1. LaPdO3 (Pnma): r2SCAN+rVV10 elongation of the equilibrium shape 1.11, flatness of the equilibrium shape 1.02, share of the equilibrium shape on its main form of face 49 %, mean surface energy of the equilibrium shape 1.22 J/m², formation energy of a 5 nm particle -2.080 eV per atom, sphericity of the equilibrium shape 0.91